First-principles data

[DFT-r2SCAN] low-density a-InGaZnO4 (ρ = 4.75 g/cm³), O atom (bonded to 1 In, 1 Ga and 1 Zn; 3.10 Å from the defect) at an O vacancy holding one H (charge -1; as H on metal; the missing O was bonded to 1 In, 1 Ga and 1 Zn; nearest metals In at 1.7 Å, Zn at 1.8 Å, Ga at 2.3 Å, In at 3.7 Å and In at 4.2 Å) (remark: such values missed their lab check; a learned potential made the glass; metals trap two of the electrons, and in HSE06 such forms are almost never as stable as charge +1): quadrupole coupling C_Q of ¹⁷O = -5.11 MHz, field-gradient asymmetry η = 0.53